YMn2AsN (Cmcm) was studied in r2SCAN + spin-orbit coupling, where its orbital contribution to the Mn magnetic moment with spins oriented along the a axis equals 0.011 μ_B and its Mn orbital moment for magnetization along the b axis equals 0.020 μ_B. Within r²SCAN, TaN on a Ga2AsSb (001) substrate is found to have an interfacial energy γ of 0.74 J/m². Bi on a Cd2SeTe (001) substrate was studied in r²SCAN, where its interfacial energy γ equals 0.47 J/m². Within r²SCAN, Rh2AuIn (P4/mmm) is found to have a (Vxx − Vyy)/Vzz at the Rh site of 0.03, an electric field gradient Vzz at Au of 2.92 ×10²¹ V/m², a (Vxx − Vyy)/Vzz at the Au site of 0.00, an Au NQCC (absolute value) of 38.6 MHz and a frequency of the uppermost Au NQR line of 19.3 MHz. Within r2SCAN+rVV10, the 197Au Mössbauer spectrum of SrAuNpTe3 (Cmcm) is found to have an Au quadrupole splitting of -0.83 mm/s, an electric field gradient Vzz at Au of -6.86 ×10²¹ V/m² and a (Vxx − Vyy)/Vzz at the Au site of 0.94. Ba2ZnFe2F14 (Pc) was studied in r2SCAN+U shifted to the HSE06 gap, where its static refractive index n(0) equals 1.80, its optical dielectric constant equals 3.27, its n(589 nm) equals 1.60, its zero-frequency electronic birefringence Δn(0) equals 0.396, its Δn at 589 nm equals 0.234 and its direct-transition absorption onset at α = 1 × 10⁴ cm⁻¹ equals 1.80 eV. Cu3SbS4 (P-43m) was studied in r²SCAN, where its energy of the lowest plasmon mode equals 18.04 eV. Within GW (G0W0 from HSE06), Cu2HgSnTe2Se2 (C2) is found to have a calculated energy band gap of 0.45 eV.